crystal & space group & system & theory & remark & activation energy for diffusion including vacancy formation, thermal equilibrium vacancies [eV] & extrinsic diffusion activation energy (fixed vacancy concentration) [eV] \\
\hline
Os (osmium) & P6_3/mmc, #194 & Pt diffusion via vacancies, replacing osmium, with an osmium-site vacancy as its partner & RPBE on r2SCAN geometries & the same calculation in r2SCAN missed its lab check on differences between solutes & 5.69 & 2.62 \\